DFT results

DD-PBE0 on HSE06 geometries predicts that a nearest-neighbor Al_{Sn}–Nb_{Sn} pair in rutile SnO2 [P4_2/mnm] (charge +1, spin 1/2, about Cs symmetry, nucleus: Sn with 6 O at 2.03 to 2.25 Å, 2.25 Å from the atom with the most spin) (remark: the isotropic part lacks core polarization) has a ¹¹⁹Sn isotropic hyperfine parameter of 82.0 MHz and an anisotropic part (A∥ − a)/2 of the ¹¹⁹Sn hyperfine interaction of 5.55 MHz.